Calculated properties

[r2SCAN+rVV10] SnNbF₇ (space group P2₁/m): electron mass within layers = 6.7 m_e, electron density of states mass = 10 m_e, effective density of conduction states at 300 K = 8.4e+20 per cm³, distance to the next conduction band = 0.00 eV, hole mass = 4.5 m_e, hole mass within layers = 4.2 m_e
[r2SCAN+rVV10] Pt(SO4)2 (space group P21/c): electron mass within layers = 13 m_e, electron density of states mass = 8.9 m_e, effective density of conduction states at 300 K = 6.7e+20 per cm³, distance to the next conduction band of its spin = 0.00 eV, distance to the conduction bottom of the other spin = 1.86 eV, hole mass = 7.2 m_e
[r2SCAN+rVV10] SrPbO2 (space group P21/m): electron mass within layers = 0.72 m_e, electron density of states mass = 1.1 m_e, effective density of conduction states at 300 K = 3e+19 per cm³, distance to the next conduction band = 0.89 eV, hole mass = 2.2 m_e, hole mass within layers = 1.9 m_e
[r2SCAN+rVV10] CrO2F2 (space group P21/c): electron mass within layers = 8.4 m_e, electron density of states mass = 14 m_e, effective density of conduction states at 300 K = 1.3e+21 per cm³, distance to the next conduction band = 0.00 eV, hole mass = 20 m_e, hole mass within layers = 19 m_e
[r2SCAN+rVV10] Zr₂TiSe₆ (space group C2/m): electron mass within layers = 0.52 m_e, electron density of states mass = 1.6 m_e, effective density of conduction states at 300 K = 5.1e+19 per cm³, distance to the next conduction band = 0.16 eV, hole mass = 0.36 m_e, hole mass within layers = 0.33 m_e
[r2SCAN+U+rVV10] BiCrBr₆ (space group C2): electron mass within layers = 3.4 m_e, electron density of states mass = 1.8 m_e, effective density of conduction states at 300 K = 6e+19 per cm³, distance to the next conduction band of its spin = 0.14 eV, distance to the conduction bottom of the other spin = 1.47 eV, hole mass = 2.9 m_e
[r2SCAN+rVV10] In2Se3 (space group C2/m): electron mass within layers = 0.15 m_e, electron density of states mass = 0.14 m_e, effective density of conduction states at 300 K = 1.3e+18 per cm³, distance to the next conduction band = 0.63 eV, hole mass = 0.83 m_e, hole mass within layers = 0.85 m_e
[r2SCAN+rVV10] PaAt₄ (space group C2/m): electron mass within layers = 19 m_e, electron density of states mass = 11 m_e, effective density of conduction states at 300 K = 9.1e+20 per cm³, distance to the next conduction band of its spin = 0.02 eV, hole mass = 48 m_e, hole mass within layers = 33 m_e
[r2SCAN+rVV10] gold monosulfide (space group C2/m): electron mass within layers = 0.29 m_e, electron density of states mass = 1.1 m_e, effective density of conduction states at 300 K = 2.7e+19 per cm³, distance to the next conduction band = 3.26 eV, hole mass = 0.71 m_e, hole mass within layers = 0.86 m_e
[r2SCAN+rVV10] chromium antimony triselenide (space group P2₁/m): electron mass within layers = 0.52 m_e, electron density of states mass = 0.68 m_e, effective density of conduction states at 300 K = 1.4e+19 per cm³, distance to the next conduction band of its spin = 0.04 eV, distance to the conduction bottom of the other spin = 0.71 eV, hole mass = 0.53 m_e
[r2SCAN+rVV10] C₇H₁₄ClN₁₀NdO₆ (space group P1̄): electron mass within layers = 18 m_e, electron density of states mass = 9.2 m_e, effective density of conduction states at 300 K = 7e+20 per cm³, distance to the next conduction band = 0.00 eV, hole mass = 26 m_e, hole mass within layers = 28 m_e
[r2SCAN+rVV10] (NH4)3Zr2(SO4)F9·2H2O (space group C2/m): electron mass within layers = 36 m_e, electron density of states mass = 18 m_e, effective density of conduction states at 300 K = 1.8e+21 per cm³, distance to the next conduction band = 0.00 eV, hole mass = 25 m_e, hole mass within layers = 16 m_e
[r2SCAN+rVV10] NbHTe2 (space group R3m): electron mass within layers = 0.50 m_e, electron density of states mass = 1.6 m_e, effective density of conduction states at 300 K = 5.3e+19 per cm³, distance to the next conduction band = 0.92 eV, hole mass = 0.61 m_e, hole density of states mass = 1.9 m_e
[r2SCAN+rVV10] NaPmBr4 (space group P2/m): electron mass within layers = 0.85 m_e, electron density of states mass = 3.2 m_e, effective density of conduction states at 300 K = 1.4e+20 per cm³, distance to the next conduction band = 1.21 eV, hole mass = 1.4 m_e, hole mass within layers = 2.9 m_e
[r2SCAN+rVV10] lithium fluorosulfonate (space group C2/m): electron mass within layers = 0.68 m_e, electron density of states mass = 0.64 m_e, effective density of conduction states at 300 K = 1.3e+19 per cm³, distance to the next conduction band = 1.80 eV, hole mass = 10 m_e, hole mass within layers = 8.5 m_e
[r2SCAN+rVV10] AsS₂ (space group C2): electron mass within layers = 1.4 m_e, electron density of states mass = 1.5 m_e, effective density of conduction states at 300 K = 4.5e+19 per cm³, distance to the next conduction band = 0.06 eV, hole mass = 0.68 m_e, hole mass within layers = 0.47 m_e
[r2SCAN+rVV10] InI2Br (space group P1): electron mass within layers = 1.0 m_e, electron density of states mass = 2.5 m_e, effective density of conduction states at 300 K = 9.8e+19 per cm³, distance to the next conduction band = 0.37 eV, hole mass = 1.4 m_e, hole mass within layers = 0.97 m_e
[r2SCAN+rVV10] C₇H₇LiO₄ (space group P2₁/c): electron mass within layers = 4.2 m_e, electron density of states mass = 3.8 m_e, effective density of conduction states at 300 K = 1.8e+20 per cm³, distance to the next conduction band = 0.00 eV, hole mass = 15 m_e, hole mass within layers = 11 m_e
[r2SCAN+rVV10] Li₃NpBr₈ (space group C2/m): electron mass within layers = 4.7 m_e, electron density of states mass = 7.0 m_e, effective density of conduction states at 300 K = 4.7e+20 per cm³, distance to the next conduction band of its spin = 0.00 eV, distance to the conduction bottom of the other spin = 0.01 eV, hole mass = 5.0 m_e
[r2SCAN+rVV10] RbP₁₅ (space group P1̄): electron mass within layers = 0.93 m_e, electron density of states mass = 1.2 m_e, effective density of conduction states at 300 K = 3.1e+19 per cm³, distance to the next conduction band = 0.14 eV, hole mass = 3.6 m_e, hole mass within layers = 2.8 m_e
[r2SCAN+rVV10] C₂₀H₂₈N₈Na₂NiO₆ (space group P1̄): electron mass within layers = 46 m_e, electron density of states mass = 14 m_e, effective density of conduction states at 300 K = 1.3e+21 per cm³, distance to the next conduction band of its spin = 0.00 eV, distance to the conduction bottom of the other spin = 0.02 eV, hole density of states mass = 13 m_e
[r2SCAN+rVV10] C₁₆H₁₂Ag₂N₈ (space group P1̄): electron mass within layers = 6.7 m_e, electron density of states mass = 5.6 m_e, effective density of conduction states at 300 K = 3.3e+20 per cm³, distance to the next conduction band = 0.83 eV, hole mass = 2.6 m_e, hole mass within layers = 2.3 m_e
[r2SCAN+rVV10] CaCl₂·2H₂O (space group Pbcn): electron mass within layers = 0.49 m_e, electron density of states mass = 0.46 m_e, effective density of conduction states at 300 K = 7.9e+18 per cm³, distance to the next conduction band = 0.91 eV, hole mass = 3.6 m_e, hole mass within layers = 2.5 m_e
[r2SCAN+rVV10] ThSn2F8 (space group C2/m): electron mass within layers = 0.94 m_e, electron density of states mass = 1.6 m_e, effective density of conduction states at 300 K = 4.8e+19 per cm³, distance to the next conduction band = 0.33 eV, hole mass = 4.5 m_e, hole mass within layers = 4.0 m_e